Calculated properties

r²SCAN run on amorphous In-Ga-Zn oxide (In:Ga:Zn = 4:2:3), O atom (neighbours Zn at 1.97 Å (which has 4 O), Zn at 1.98 Å (4 O), In at 2.14 Å (5 O), In at 2.22 Å (5 O); 2.64 Å from the defect) at interstitial H (charge 0; as H on metal; nearest metals Zn at 1.7 Å, In at 2.4 Å, Zn at 3.0 Å, In at 3.2 Å and Zn at 3.2 Å) (remark: a learned potential made the glass; the structure isn't a minimum in HSE06; this form is never the stable one in HSE06) finished: s-orbital spin population in the atom's PAW sphere = 0.003 electrons, α minus β p-electron population in the atom's PAW sphere = 0.063 electrons
HSE06 on r²SCAN geometries run on low-density amorphous structure of InGaZnO4 at 4.75 grams per cubic centimetre, Zn atom (neighbours O at 1.91, 1.96, 1.99 and 2.05 Å; nearest metal Ga at 3.03 Å; 5.43 Å from the defect) at an O vacancy (charge +1; the missing O was bonded to 2 In and 1 Zn; nearest metals In at 2.1 Å, Zn at 2.5 Å, In at 2.5 Å, Ga at 3.1 Å and Ga at 3.6 Å) (remark: a learned potential made the glass; this form is never the stable one in HSE06) finished: s-orbital spin population in the atom's PAW sphere = 0.002 electrons, α minus β p-electron population in the atom's PAW sphere = 0.002 electrons, d spin density integrated over the atom's PAW sphere = 0.001 electrons
r²SCAN run on gallium zinc oxide (amorphous, 5 Ga per 1 Zn), O atom (neighbours Ga at 1.84 Å (which has 5 O), Ga at 1.85 Å (3 O), Zn at 2.04 Å (5 O); 3.39 Å from the defect) at an O vacancy holding two H (charge +1; as H2; the missing O was bonded to 3 Ga; nearest metals Ga at 1.7 Å, Ga at 2.6 Å, Ga at 2.8 Å, Ga at 2.9 Å and Ga at 3.4 Å) (remark: a learned potential made the glass; this form is never the stable one in HSE06) finished: s-orbital spin population in the atom's PAW sphere = 0.007 electrons, α minus β p-electron population in the atom's PAW sphere = 0.064 electrons
LAK on r²SCAN geometries run on amorphous In-Ga-Zn oxide (In:Ga:Zn = 1:3:6), In atom (neighbours O at 2.04, 2.09, 2.13, 2.16 and 2.21 Å; nearest metal Ga at 2.99 Å; 4.52 Å from the defect) at an O vacancy (charge +1; the missing O was bonded to 4 Zn; nearest metals Zn at 1.8 Å, Zn at 2.1 Å, Zn at 2.7 Å, Zn at 2.8 Å and Ga at 3.5 Å) (remark: a learned potential made the glass; this form is never the stable one in HSE06) finished: s-orbital spin population in the atom's PAW sphere = 0.004 electrons, α minus β p-electron population in the atom's PAW sphere = 0.003 electrons, d spin density integrated over the atom's PAW sphere = 0.001 electrons
LAK on r²SCAN geometries run on Ga2O3 in the amorphous phase, Ga atom (neighbours O at 1.82, 1.84, 1.89 and 1.91 Å; nearest metal Ga at 2.82 Å; 5.13 Å from the defect) at an O vacancy holding one H (charge 0; as H on metal; the missing O was bonded to 3 Ga; nearest metals Ga at 1.9 Å, Ga at 2.0 Å, Ga at 2.4 Å, Ga at 3.4 Å and Ga at 3.6 Å) (remark: a learned potential made the glass; it may ionize in a larger cell; this form is never the stable one in HSE06) finished: s-orbital spin population in the atom's PAW sphere = 0.006 electrons, α minus β p-electron population in the atom's PAW sphere = 0.001 electrons, d spin density integrated over the atom's PAW sphere = 0.000 electrons
HSE06 on r²SCAN geometries run on a-InGaZnO (In:Ga:Zn = 1:1:2), In atom (neighbours O at 2.04, 2.11, 2.13, 2.16 and 2.21 Å; nearest metal Ga at 2.99 Å; 4.44 Å from the defect) at an O vacancy (charge +1; the missing O was bonded to 2 Ga and 1 Zn; nearest metals Ga at 1.6 Å, Ga at 2.0 Å, Zn at 2.3 Å, Zn at 3.5 Å and Ga at 3.6 Å) (remark: a learned potential made the glass; this form is never the stable one in HSE06) finished: s-orbital spin population in the atom's PAW sphere = 0.002 electrons, α minus β p-electron population in the atom's PAW sphere = 0.001 electrons, d spin density integrated over the atom's PAW sphere = 0.000 electrons
r²SCAN run on amorphous In-Ga-Zn oxide (In:Ga:Zn = 3:1:1), In atom (neighbours O at 2.11, 2.13, 2.16 and 2.18 Å; H at 1.96 Å; nearest metal Ga at 3.40 Å; 1.96 Å from the defect) at an O vacancy holding one H (charge 0; as H on metal; the missing O was bonded to 3 In; nearest metals In at 2.0 Å, In at 2.1 Å, In at 2.1 Å, Ga at 3.5 Å and In at 3.8 Å) (remark: a learned potential made the glass; it may ionize in a larger cell; this form is never the stable one in HSE06) finished: s-orbital spin population in the atom's PAW sphere = 0.004 electrons, α minus β p-electron population in the atom's PAW sphere = 0.007 electrons, d spin density integrated over the atom's PAW sphere = 0.006 electrons
LAK on r²SCAN geometries run on gallium zinc oxide (amorphous, 1 Ga per 5 Zn), Zn atom (neighbours O at 1.94, 1.96 and 1.98 Å; H at 1.72 and 1.82 Å; nearest metal Ga at 3.05 Å; 1.72 Å from the defect) at an O vacancy holding two H (charge +1; as two H on metals; the missing O was bonded to 2 Ga and 1 Zn; nearest metals Ga at 1.7 Å, Zn at 1.8 Å, Ga at 2.9 Å, Zn at 3.5 Å and Zn at 3.5 Å) (remark: a learned potential made the glass; this form is never the stable one in HSE06) finished: s-orbital spin population in the atom's PAW sphere = -0.016 electrons, α minus β p-electron population in the atom's PAW sphere = -0.008 electrons, d spin density integrated over the atom's PAW sphere = 0.101 electrons
r²SCAN run on amorphous In-Zn oxide (In:Zn = 2:1), H atom (neighbours Zn at 1.70 Å (which has 4 O), Zn at 1.82 Å (4 O), In at 2.33 Å (4 O); nearest O at 2.59 and 2.76 Å) at an O vacancy holding one H (charge 0; as H on metal; the missing O was bonded to 2 In and 1 Zn; nearest metals In at 2.0 Å, In at 2.0 Å, Zn at 3.0 Å, Zn at 3.3 Å and In at 3.7 Å) (remark: a learned potential made the glass; it may ionize in a larger cell; this form is never the stable one in HSE06) finished: s-orbital spin population in the atom's PAW sphere = 0.012 electrons
LAK on r²SCAN geometries run on indium zinc oxide (amorphous, 1 In per 3 Zn), In atom (neighbours O at 2.03, 2.09, 2.12, 2.24 and 2.26 Å; nearest metal Zn at 3.01 Å; 3.2 Å from the defect) at interstitial H (charge 0; as H on metal; nearest metals Zn at 1.8 Å, Zn at 2.0 Å, In at 2.3 Å, In at 3.0 Å and Zn at 3.1 Å) (remark: a learned potential made the glass; the structure isn't a minimum in HSE06; this form is never the stable one in HSE06) finished: s-orbital spin population in the atom's PAW sphere = -0.002 electrons, α minus β p-electron population in the atom's PAW sphere = -0.002 electrons, d spin density integrated over the atom's PAW sphere = 0.000 electrons
LAK on r²SCAN geometries run on a-InGaZnO (In:Ga:Zn = 1:1:4), O atom (neighbours Ga at 1.93 Å (which has 3 O), Ga at 1.93 Å (4 O), Zn at 2.00 Å (5 O), Zn at 2.12 Å (4 O); 2.09 Å from the defect) at an O vacancy (charge +1; the missing O was bonded to 2 Ga and 1 Zn; nearest metals Ga at 1.6 Å, Zn at 1.8 Å, Ga at 2.0 Å, Ga at 3.3 Å and Ga at 3.4 Å) (remark: a learned potential made the glass; it may ionize in a larger cell; this form is never the stable one in HSE06) finished: s-orbital spin population in the atom's PAW sphere = 0.008 electrons, α minus β p-electron population in the atom's PAW sphere = 0.034 electrons
LAK on r²SCAN geometries run on indium zinc oxide (amorphous, 1 In per 2 Zn), Zn atom (neighbours O at 1.86 and 1.89 Å; nearest metal In at 3.01 Å; 1.89 Å from the defect) at an O vacancy (charge +1; the missing O was bonded to 1 In and 3 Zn; nearest metals Zn at 1.9 Å, Zn at 2.5 Å, In at 2.5 Å, Zn at 2.7 Å and Zn at 3.0 Å) (remark: a learned potential made the glass; this form is never the stable one in HSE06) finished: s-orbital spin population in the atom's PAW sphere = 0.058 electrons, α minus β p-electron population in the atom's PAW sphere = 0.052 electrons, d spin density integrated over the atom's PAW sphere = 0.009 electrons
r²SCAN run on indium zinc oxide (amorphous, 1 In per 1 Zn), O atom (neighbours Zn at 1.93 Å (which has 4 O), Zn at 1.94 Å (4 O), Zn at 1.97 Å (4 O), Zn at 1.98 Å (5 O); 2.41 Å from the defect) at interstitial H (charge 0; as H on metal; nearest metals Zn at 1.8 Å, Zn at 1.8 Å, In at 3.6 Å, In at 3.6 Å and Zn at 3.6 Å) (remark: a learned potential made the glass; this form is never the stable one in HSE06) finished: s-orbital spin population in the atom's PAW sphere = 0.006 electrons, α minus β p-electron population in the atom's PAW sphere = 0.131 electrons
LAK on r²SCAN geometries run on a-InGaZnO (In:Ga:Zn = 3:1:2), In atom (neighbours O at 2.06, 2.16, 2.19, 2.27, 2.36 and 2.60 Å; nearest metal In at 3.40 Å; 4.03 Å from the defect) at an O vacancy (charge +1; the missing O was bonded to 1 In, 1 Ga and 2 Zn; nearest metals In at 1.8 Å, Zn at 2.2 Å, Zn at 2.6 Å, Ga at 3.0 Å and Ga at 3.6 Å) (remark: a learned potential made the glass; this form is never the stable one in HSE06) finished: s-orbital spin population in the atom's PAW sphere = 0.001 electrons, α minus β p-electron population in the atom's PAW sphere = -0.001 electrons, d spin density integrated over the atom's PAW sphere = 0.000 electrons
HSE06 on r²SCAN geometries run on gallium zinc oxide (amorphous, 1 Ga per 1 Zn), Ga atom (neighbours O at 1.81, 1.85 and 1.90 Å; H at 1.62 Å; nearest metal Zn at 3.00 Å; 1.62 Å from the defect) at an O vacancy holding one H (charge 0; as H on metal; the missing O was bonded to 2 Ga and 1 Zn; nearest metals Zn at 1.8 Å, Ga at 1.9 Å, Ga at 2.1 Å, Zn at 3.4 Å and Ga at 3.5 Å) (remark: a learned potential made the glass; this form is never the stable one in HSE06) finished: s-orbital spin population in the atom's PAW sphere = 0.022 electrons, α minus β p-electron population in the atom's PAW sphere = 0.028 electrons, d spin density integrated over the atom's PAW sphere = 0.003 electrons
r²SCAN run on a-InGaZnO (In:Ga:Zn = 2:1:2), O atom (neighbours Ga at 1.95 Å (which has 5 O), Zn at 2.08 Å (4 O), In at 2.15 Å (4 O), In at 2.46 Å (6 O); 2.68 Å from the defect) at an O vacancy (charge +1; the missing O was bonded to 1 In, 1 Ga and 1 Zn; nearest metals Ga at 1.7 Å, Zn at 2.0 Å, In at 2.1 Å, In at 3.3 Å and Zn at 3.4 Å) (remark: a learned potential made the glass; the structure isn't a minimum in HSE06; this form is never the stable one in HSE06) finished: s-orbital spin population in the atom's PAW sphere = 0.006 electrons, α minus β p-electron population in the atom's PAW sphere = 0.080 electrons
HSE06 on r²SCAN geometries run on a-InGaZnO (In:Ga:Zn = 4:1:1), In atom (neighbours O at 2.01, 2.12, 2.16, 2.16 and 2.21 Å; nearest metal In at 3.08 Å; 3.91 Å from the defect) at an O vacancy (charge +1; the missing O was bonded to 3 In and 1 Zn; nearest metals In at 2.2 Å, In at 2.3 Å, Zn at 2.6 Å, In at 2.6 Å and Ga at 3.3 Å) (remark: a learned potential made the glass; it may ionize in a larger cell; this form is never the stable one in HSE06) finished: s-orbital spin population in the atom's PAW sphere = 0.007 electrons, α minus β p-electron population in the atom's PAW sphere = 0.001 electrons, d spin density integrated over the atom's PAW sphere = 0.001 electrons
r²SCAN run on indium gallium oxide (amorphous, 1 In per 1 Ga), O atom (neighbours Ga at 1.95 Å (which has 5 O), In at 2.03 Å (3 O), In at 2.17 Å (5 O); 2.75 Å from the defect) at an O vacancy (charge +1; the missing O was bonded to 1 In and 2 Ga; nearest metals In at 1.5 Å, Ga at 1.8 Å, Ga at 3.5 Å, Ga at 3.5 Å and In at 3.5 Å) (remark: a learned potential made the glass; this form is never the stable one in HSE06) finished: s-orbital spin population in the atom's PAW sphere = 0.003 electrons, α minus β p-electron population in the atom's PAW sphere = 0.054 electrons
HSE06 on r²SCAN geometries run on amorphous In-Ga-Zn oxide (In:Ga:Zn = 5:1:6), Zn atom (neighbours O at 1.95, 1.99, 2.04 and 2.44 Å; nearest metal Zn at 2.97 Å; 1.84 Å from the defect) at an O vacancy (charge +1; the missing O was bonded to 4 Zn; nearest metals Zn at 1.8 Å, Zn at 1.8 Å, Zn at 1.9 Å, Zn at 2.1 Å and Ga at 3.4 Å) (remark: a learned potential made the glass; it may ionize in a larger cell; this form is never the stable one in HSE06) finished: s-orbital spin population in the atom's PAW sphere = 0.035 electrons, α minus β p-electron population in the atom's PAW sphere = 0.034 electrons, d spin density integrated over the atom's PAW sphere = 0.006 electrons
r²SCAN run on amorphous In2O3, O atom (neighbours In at 2.15 Å (which has 6 O), In at 2.18 Å (5 O), In at 2.23 Å (4 O), In at 2.43 Å (5 O); 2.9 Å from the defect) at an O vacancy (charge +1; the missing O was bonded to 3 In; nearest metals In at 1.9 Å, In at 2.0 Å, In at 2.9 Å, In at 3.6 Å and In at 3.7 Å) (remark: a learned potential made the glass; it may ionize in a larger cell; this form is never the stable one in HSE06) finished: s-orbital spin population in the atom's PAW sphere = 0.005 electrons, α minus β p-electron population in the atom's PAW sphere = 0.042 electrons
HSE06 on r²SCAN geometries run on amorphous In-Ga oxide (In:Ga = 3:1), O atom (neighbours Ga at 1.81 Å (which has 3 O), Ga at 1.90 Å (5 O), In at 2.28 Å (6 O); 2.92 Å from the defect) at an O vacancy (charge +1; the missing O was bonded to 2 In and 1 Ga; nearest metals Ga at 2.0 Å, In at 2.3 Å, In at 2.4 Å, Ga at 2.9 Å and In at 3.5 Å) (remark: a learned potential made the glass; it may ionize in a larger cell; this form is never the stable one in HSE06) finished: s-orbital spin population in the atom's PAW sphere = 0.005 electrons, α minus β p-electron population in the atom's PAW sphere = 0.027 electrons
r²SCAN run on gallium zinc oxide (amorphous, 1 Ga per 2 Zn), Ga atom (neighbours O at 1.84, 1.84, 1.87 and 1.88 Å; nearest metal Ga at 3.02 Å; 2.66 Å from the defect) at interstitial H (charge 0; as H on metal; nearest metals Zn at 1.8 Å, Zn at 2.3 Å, Zn at 2.4 Å, Ga at 2.7 Å and Ga at 2.8 Å) (remark: a learned potential made the glass; the structure isn't a minimum in HSE06; this form is never the stable one in HSE06) finished: s-orbital spin population in the atom's PAW sphere = -0.002 electrons, α minus β p-electron population in the atom's PAW sphere = -0.004 electrons, d spin density integrated over the atom's PAW sphere = 0.000 electrons
LAK on r²SCAN geometries run on indium gallium oxide (amorphous, 1 In per 2 Ga), H atom (neighbours Ga at 1.63 Å (which has 3 O), In at 2.06 Å (5 O); nearest O at 2.64 and 2.65 Å) at an O vacancy holding one H (charge 0; as H on metal; the missing O was bonded to 2 In and 1 Ga; nearest metals Ga at 1.8 Å, In at 2.2 Å, In at 2.3 Å, Ga at 3.0 Å and Ga at 3.4 Å) (remark: a learned potential made the glass; this form is never the stable one in HSE06) finished: s-orbital spin population in the atom's PAW sphere = 0.015 electrons
r²SCAN run on amorphous In-Ga oxide (In:Ga = 2:1), Ga atom (neighbours O at 1.83, 1.85 and 1.88 Å; H at 1.60 Å; nearest metal Ga at 3.10 Å; 1.6 Å from the defect) at an O vacancy holding one H (charge 0; as H on metal; the missing O was bonded to 2 In and 2 Ga; nearest metals Ga at 1.9 Å, Ga at 2.1 Å, In at 2.2 Å, In at 2.6 Å and Ga at 3.4 Å) (remark: a learned potential made the glass; it may ionize in a larger cell; this form is never the stable one in HSE06) finished: s-orbital spin population in the atom's PAW sphere = 0.018 electrons, α minus β p-electron population in the atom's PAW sphere = 0.024 electrons, d spin density integrated over the atom's PAW sphere = 0.003 electrons